Simulation summary

With DFT-HSE06, we obtain for a (11-20)-oriented Al2NP surface in R3m, #160 (film thickness 5.2 Å) a calculated smallest direct gap of 1.644 eV.